Simulation summary

tetragonal FePt₅Zn₄(110) surface [P4/mmm] (7.9 Å film) was studied in MACE-MPA-0 (machine-learned potential), where its surface energy equals 1.55 J/m².
Within DFT-PBEsol, cubic TiRhCuSn(110) surface [F4̄3m] (8.8 Å film) is found to have a work function of 4.44 eV.
orthorhombic TaRuSi(010) surface [Pnma] (5.8 Å film) was studied in optB88-vdW, where its work function equals 4.54 eV.
Within DFT-PBEsol, tetragonal Fe₂CoPt₂Ni₃ [P4mm] is found to have a density of states within about 0.4 eV of the Fermi level of 0.916 states/eV per atom, a spin polarisation near the Fermi level of -52.25 % and a largest spin moment on one atom of 2.979 μB.
rhombohedral PtPdNi₂ [R3̄m] was studied in DFT-PBEsol, where its lowest optical phonon at the zone centre (negative if imaginary) equals 35.30 cm⁻¹.
Within DFT-HSE06, monoclinic PtNi₂Cu₃(010) surface [Cm] (7.8 Å film) is found to have a density of states within about 0.2 eV of the Fermi level of 0.232 states/eV per atom, a spin polarisation near the Fermi level of -0.24 % and a largest spin moment on one atom of 0.991 μB.
An antimony-on-tellurium substitution (site 2 of 3) in rhombohedral ordered ZnS₀.₂₅Te₀.₇₅ [R3m] (1 in 12) was studied in r2SCAN+D3(BJ) (remark: doubtful: the moment doesn't fit the electron count, so bands are partly filled on this k-mesh), where its net spin moment of the cell equals 0.556 μB and its largest spin moment on one atom equals 0.123 μB.
Within DFT-HSE06, a bromine-on-sulfur substitution (site 4 of 4) in monoclinic Pb₆S₄SeTe [Cm] (1 in 12) (remark: doubtful: it includes the strain energy of another functional's geometry) is found to have a substitution energy of 0.08 eV.
Within DFT-HSE06, a neutral ruthenium vacancy defect (next to 12 Ru) in trigonal Ru₂Rh [P3̄m1] (54-atom cell, Rh-rich) (remark: doubtful: it includes the strain energy of another functional's geometry) is found to have a formation energy of 3.07 eV.
Within r2SCAN+rVV10, a neutral cobalt vacancy defect in tetragonal LaCoAs₂ [P4/nmm] (32-atom cell, from the pure elements) (remark: doubtful: it includes the strain energy of another functional's geometry) is found to have a formation energy of 0.37 eV.
tetragonal Cs₅HBr₄(110) surface [I4/mmm] (10.7 Å film) was studied in HISS+SOC (remark: doubtful: it includes the strain energy of another functional's geometry), where its surface energy equals 0.07 J/m².
Within DFT-r2SCAN, orthorhombic RuPdGeSi [Pmn2₁] is found to have a lattice constant a of 3.167 Å, a lattice constant b of 5.683 Å and a lattice constant c of 6.499 Å.
chalcopyrite ZnGeSb₂ [I4̄2d] was studied in DFT-PBEsol, where its volume equals 28.1 Å³ per atom.
The (11-20) surface of Mn2Fe2Co [R3m] (3.6 Å film) was studied in DFT-PBEsol (remark: doubtful), where its surface energy equals 2.97 J/m².
An oxygen-on-nitrogen substitution in orthorhombic Zr₃GaN [Cmcm] (1 in 6) was studied in r2SCAN+D3(BJ), where its density of states within about 0.4 eV of the Fermi level equals 0.534 states/eV per atom.
monoclinic ZrSn₃Se₈ [P2/m] was studied in rVV10 (remark: doubtful: it relaxed to a cell whose proportions differ from the given one's by over 8%), where its bulk modulus equals 34 GPa.
The (100) surface of NiAgZn4 [C2/m] (8.6 Å film) was studied in DFT-HSE06, where its theoretical band gap equals 0.00 eV.
Bi substituting for Mg in MgLaNO [Pca21] (1 in 8) was studied in DFT-r2SCAN, where its lattice constant a equals 5.766 Å, its lattice constant b equals 8.243 Å, its lattice constant c equals 5.439 Å, its mean distance from the doped site to its 4 nearest neighbours equals 2.270 Å and its change in volume per atom equals 2.828 %.
A chlorine-on-tellurium substitution (site 7 of 8) in triclinic ordered Cd₀.₃₇₅Zn₀.₆₂₅Te [P1] (1 in 16) was studied in DFT-PBEsol, where its substitution energy equals 0.37 eV.
Within DFT-r2SCAN, Hf3TaSb4 [R3] (remark: doubtful) is found to have an energy of mixing from HfSb and TaSb in the P213 structure of -3.273 meV/atom.
Ga substituting for Cd (site 1 of 2) in MgCd3Te4 [I-42m] (1 in 12) was studied in r2SCAN+rVV10 (remark: doubtful), where its net spin moment of the cell equals 0.499 μB and its largest spin moment on one atom equals 0.128 μB.
monoclinic Hg₂ZnSTe₂ [Cm] was studied in DFT-r2SCAN, where its lattice constant a equals 14.61 Å, its lattice constant b equals 4.373 Å, its lattice constant c equals 12.43 Å and its β of the conventional cell equals 115.7 °.
Within DFT-HSE06, hexagonal Ta₂Nb₃VN₆ [P6̄m2] is found to have a density of states within about 0.4 eV of the Fermi level of 0.170 states/eV per atom.
Within DFT-r2SCAN, tetragonal FeCo₂S₄ [I4₁/amd] is found to have a density of states within about 0.4 eV of the Fermi level of 0.735 states/eV per atom.